{"compound": "bcc W (110)/tetragonal BaAl2Te4 (100)", "method": "r2SCAN+rVV10 with HSE06 band edges", "remark": "this method failed a lab check: a barrier's change between two metals on one substrate", "n-type Schottky barrier [eV]": 1.56, "p-type Schottky barrier [eV]": 0.450}